Simulation summary

HfGe2 (Cmcm)
functional: DFT-r2SCAN
ΔHf: -0.48 eV atom⁻¹

Mg1 Ni6 Pr12 (Im-3)
functional: DFT-r2SCAN
ΔHf: -0.18 eV atom⁻¹

N4 Sc3 Ta1 (P2/c)
functional: DFT-r2SCAN
ΔHf: -1.99 eV atom⁻¹

Pt2ZnGa (P4/mmm)
functional: r2SCAN+rVV10
ΔHf: -0.62 eV atom⁻¹